{"compound": "hydroxylated m-ZrO₂(001) at a bridging OH coverage of 7.5 nm⁻²", "system": "Cl atom (in AlCl2; bonded to Al) of the adsorbed product of the step O-H* + AlCl3 → O-AlCl2* + HCl, areal coverage of 0.93 per square nanometer", "method": "r2SCAN+rVV10", "remark": "the product may have lower forms", "bond distance R(Cl–Al) [Å]": 2.15, "height z (z = 0 at the top heavy atom of the adsorbate-free surface) [Å]": 2.7}
{"compound": "Si₀.₅Ge₀.₅(100)-p(2×2) (clean, asymmetric-dimer model)", "system": "Cl atom (bonded to Al, and to Si of the surface) of intact adsorbed AlMe2Cl, areal coverage of 0.82 per square nanometer", "method": "r2SCAN+rVV10", "remark": "one random arrangement of the alloy; at best metastable, as a reacted form is lower", "bond distance R(Cl–Al) [Å]": 2.45, "d(Cl–Si_surf) [Å]": 2.23, "height z (z = 0 at the top heavy atom of the adsorbate-free surface) [Å]": 1.4}
{"compound": "bare GaN(10-10)", "system": "Cl atom (bonded to Al) of intact adsorbed AlCl3, coverage 1.01 per nm²", "method": "r2SCAN+rVV10", "remark": "at best metastable, as a reacted form is lower", "bond distance R(Cl–Al) [Å]": 2.15, "height z (z = 0 at the top heavy atom of the adsorbate-free surface) [Å]": 2.6}
{"compound": "clean Cu₂O(111)", "system": "Cl atom (in CH3AlCl; bonded to Al, and to Cu of the surface) of reacted AlMe2Cl (split into CH3AlCl (on Cu and O) and CH3O (with O from the slab, with no bond to the surface)), areal coverage of 0.81 per square nanometer", "method": "r2SCAN+rVV10", "remark": "another termination may be more stable; the surface is metastable, as it has a lower form; other products may be lower", "bond distance R(Cl–Al) [Å]": 2.30, "d(Cl–Cu_surf) [Å]": 2.20, "height z (z = 0 at the top heavy atom of the adsorbate-free surface) [Å]": 1.5}